{"compound": "α-Al₂O₃", "space_group": "R-3c, No. 167", "system": "defect pair of Al-site Zn and an Al-site vacancy, charge -1, spin 3/2, about C1 symmetry, nucleus: O with 3 Al at 1.87 to 1.94 Å, with the most spin", "method": "HSE06 hybrid DFT", "remark": "the ground state is unsure", "isotropic ¹⁷O hyperfine coupling a [MHz]": -16.4, "axial ¹⁷O hyperfine coupling b (A∥ = a + 2b) [MHz]": -40.6, "quadrupole coupling eQVzz/h of ¹⁷O [MHz]": -13.1, "field-gradient asymmetry η": 0.22, "net spin on the atom (in its Voronoi cell) [electrons]": 0.783, "net s spin on the atom (in its PAW sphere) [electrons]": 0.012}